First-principles data

Q: What does HSE06 give for a substitutional selenium impurity at the fluorine site (SeF) (2-fold site) in Rb$_2$CrF$_5$ (P4/mmm, #123) (1-in-20 replacement)?
A: The calculated widest band gap in the vicinity of the Fermi level is 2.067 eV, the calculated ε(lowest unoccupied) − ε(highest occupied) is 1.934 eV, the total spin magnetic moment of the cell is 1 Bohr magnetons and the maximum spin magnetic moment on a single atom is 2.552 Bohr magnetons.

Task: estimate the r²SCAN+rVV10 result for ZnAg$_4$ (Immm, #71).
Answer: DOS within ~0.4 eV of E$_F$ 0.265 states/eV per atom

Q: What does r2SCAN give for the (110) surface plane of FePd$_2$Au (P4/mmm, #123) (slab thickness = 5.9 Å)?
A: The γ$_{surf}$ is 1.56 J/m2.

Task: estimate the r²SCAN+rVV10 result for a neutral F interstitial in Y4Se5Te (C2/m) (30-atom cell, from the pure elements).
Answer: formation enthalpy -2.53 eV

Task: estimate the PBEsol result for a substitutional zirconium impurity at the lanthanum site (ZrLa) in lanthanum fluoride (P6$_3$/m, #176) (1-in-12 replacement).
Answer: total spin magnetic moment of the cell 1 Bohr magnetons and maximum spin magnetic moment on a single atom 0.216 Bohr magnetons

Task: estimate the LDA result for an isolated sheet of In$_5$GaTeSe$_5$ (Cm, #8) (1-layer slab).
Answer: calculated min. direct gap 1.227 eV

Q: What does r²SCAN+rVV10 give for a substitutional scandium impurity at the hafnium site (ScHf) in HfTiNiSi$_2$ (I-4m2, #119) (1-in-5 replacement)?
A: The substitutional energy is -0.55 eV.

Task: estimate the HSE06 result for a neutral indium vacancy (VIn) (site 3 of 4) in In$_4$Ga$_2$As$_3$Sb$_3$ (P1, #1) (36-atom host supercell, chemical potentials taken from the elemental phases) (remark: doubtful: it includes the strain energy of another functional's geometry).
Answer: formation enthalpy 3.74 eV

Task: estimate the r²SCAN+rVV10 result for K substituting for Cs in Cs2Co3S4 (C2/m) (1 in 8).
Answer: calculated widest band gap in the vicinity of the Fermi level 0.451 eV and calculated ε(lowest unoccupied) − ε(highest occupied) 0.451 eV

Q: What does r²SCAN+rVV10 give for a neutral tantalum vacancy (VTa) (next to 12 Cr, 3 Ga and 1 Ta) in Ta$_3$Cr$_8$Ga (P3m1, #156) (36-atom host supercell, chemical potentials taken from the elemental phases)?
A: The formation enthalpy is 5.40 eV.

Q: What does vdW-DF-cx give for a substitutional ruthenium impurity at the iridium site (RuIr) (site 2 of 3) in Y$_2$FeIr$_4$P$_3$ (C222, #21) (1-in-12 replacement)?
A: The DOS within ~0.4 eV of E$_F$ is 0.385 states/eV per atom, the spin polarization near E$_F$ is 2.27 %, the total spin magnetic moment of the cell is 7.121 Bohr magnetons and the maximum spin magnetic moment on a single atom is 2.290 Bohr magnetons.

Task: estimate the PBEsol+DMFT result for a neutral Zn vacancy (site 2 of 2) in TiVZn6 (P-6m2) (24-atom cell).
Answer: long-time d-shell moment in the paramagnet (maximum over sites) 2.485 Bohr magnetons and largest instantaneous d-shell magnetic moment 3.060 Bohr magnetons

Q: What does r²SCAN+rVV10 give for the (110) surface plane of IrNi$_3$CuAl$_5$ (P4mm, #99) (slab thickness = 4.1 Å)?
A: The γ$_{surf}$ is 1.98 J/m2.

Task: estimate the HSE06 result for Mg2SnSiAs4 (I-4).
Answer: CBM effective mass 0.13 m_0

Q: What does rVV10 give for a neutral selenium vacancy (VSe) (site 3 of 6) in In$_7$GaTe$_2$Se$_6$ (Pm, #6) (32-atom host supercell, chemical potentials taken from the elemental phases)?
A: The formation enthalpy is 2.31 eV.

Q: What does WC give for a substitutional rhodium impurity at the zirconium site (RhZr) in c-zirconium(IV) nitride (doped with 16.7% rhodium) (remark: doubtful: the moment doesn't fit the electron count, so bands are partly filled on this k-mesh)?
A: The total spin magnetic moment of the cell is 0.676 Bohr magnetons and the maximum spin magnetic moment on a single atom is 0.325 Bohr magnetons.

Task: estimate the HSE06 result for Sb substituting for Zn (site 1 of 4) in HgZn4S2Te3 (Cm) (1 in 12).
Answer: calculated widest band gap in the vicinity of the Fermi level 0.695 eV, calculated ε(lowest unoccupied) − ε(highest occupied) 0.000 eV, total spin magnetic moment of the cell 1 Bohr magnetons and maximum spin magnetic moment on a single atom 0.288 Bohr magnetons

Task: estimate the r2SCAN result for Zr$_8$N$_2$O$_3$ (C2/m, #12).
Answer: heat of formation -1.94 eV per atom

Task: estimate the r2SCAN result for Zn substituting for Si in IrNiSi (F-43m) (1 in 8) (remark: doubtful).
Answer: substitutional energy 2.77 eV

Q: What does r2SCAN give for the (110) surface plane of Zr$_2$PdGa (P4/mmm, #123) (slab thickness = 10.7 Å)?
A: The γ$_{surf}$ is 1.58 J/m2.

Task: estimate the LDA result for Y$_2$SSe$_2$ (R3m, #160).
Answer: calculated energy band gap 1.90 eV

Q: What does HSE06 give for an isolated sheet of CaPb$_2$O$_2$Cl$_2$ (C2/m, #12) (1-layer slab)?
A: The calculated energy band gap is 4.18 eV.

Q: What does LDA give for the (10-10) surface plane of YRhIn (P-62m, #189) (slab thickness = 12.8 Å)?
A: The DOS within ~0.2 eV of E$_F$ is 0.699 states/eV per atom.

Task: estimate the LDA result for Ru$_9$Ir (P-6m2, #187) (remark: doubtful: the average over energy may be far from the value at the Fermi level itself, and can even change the other way).
Answer: DOS within ~0.4 eV of E$_F$ 0.826 states/eV per atom